DFT results

Mg12RhIn3 (P4/mmm), neutral H at an interstitial site, 32-atom cell, from the pure elements by PET-OMAD-S (machine-learned potential) → defect formation energy -0.05 eV
Ge7Si5 (Pm), neutral vacant Si site (site 4 of 5), 24-atom cell, Ge-rich by DFT-HSE06 (remark: doubtful: it includes the strain energy of another functional's geometry) → defect formation energy 2.85 eV
Cu2Cr3SbS8 (R-3m), neutral Cu vacancy, 28-atom cell, from the pure elements by DFT-HSE06 (remark: doubtful: it includes the strain energy of another functional's geometry) → defect formation energy 1.79 eV
MgTiPd14 (P4/mmm), neutral O interstitial, 32-atom cell, from the pure elements by SevenNet-l3i5 (machine-learned potential) → defect formation energy -1.22 eV